First-principles data

We ran GLLB-SC on Sc2GaAlO6 (Cm) (at 7.5 GPa) and found that its conduction-band effective mass is 0.52 m_0.
We ran DFT (r2SCAN) on tetragonal In$_{2}$GaAlN$_{4}$ (No. 82) and found that its conduction-band effective mass is 0.15 m_0.
We ran PBE+D3(BJ) on hexagonal ordered W$_{0.5}$Mo$_{0.5}$Se$_{2}$ (No. 187) and found that its conduction-band effective mass is 0.49 m_0.
When trigonal Al$_{3}$SbAs$_{2}$ (No. 156) is calculated with PW91, the conduction-band effective mass is 0.11 m_0.